Computed values

| crystal | symmetry | method | spin moment of Zr [μB] |
|---|---|---|---|
| ZrCl3 | P63/mcm, hexagonal | LAK | 0.21 |